First-principles data

With DFT (r2SCAN), we obtain for Y on Ti's site in amorphous Ti42C17N41 (mean over sites) (remark: not checked against measurements; a learned potential made the glass; some hops end in hardly any well; sites were chosen for an easy hop of the host's atom) a vacancy exchange barrier with a neighboring Ti vacancy of 0.68 eV.
With PBEsol on r2SCAN geometries, we obtain for Nb substituting for Ti in amorphous TiN (avg. over sites) (remark: not checked against measurements; a learned potential made the glass; sites were chosen for an easy hop of the host's atom) a vacancy exchange barrier with a neighboring Ti vacancy of 2.22 eV.
Calculations on Rh substituting for Ti in amorphous TiB$_2$ (avg. over sites) with PBEsol on r2SCAN geometries (remark: not checked against measurements; a learned potential made the glass; sites were chosen for an easy hop of the host's atom) yield a vacancy exchange barrier with a neighboring Ti vacancy of 1.34 eV.